DFT results

Within GW (G₀W₀@LDA), KNbO3 in P4mm (+2.4% uniaxial strain along [100]) is found to have a theoretical direct band gap of 3.580 eV.